Task: estimate the PET-MAD-S 1.6 (machine-learned potential) result for InCuCd₂S₄ (I4̄2m).
Answer: V/N 23.2 Å3/atom